First-principles data

| Formula | Symmetry | System | Theory | Seebeck coefficient at 900 K and a carrier concentration of 1e+18 cm⁻³ [μV K⁻¹] | Seebeck coefficient at 900 K and a carrier concentration of 1e+19 cm⁻³ [μV K⁻¹] | Seebeck coefficient at 900 K and a carrier concentration of 1e+20 cm⁻³ [μV K⁻¹] | Seebeck coefficient at 900 K and a carrier concentration of 1e+21 cm⁻³ [μV K⁻¹] |
|---|---|---|---|---|---|---|---|
| trigonal Cu₂O₄ScY | P3̄m1 | holes | r2SCAN + SOC | 884 | 685 | 487 | 286 |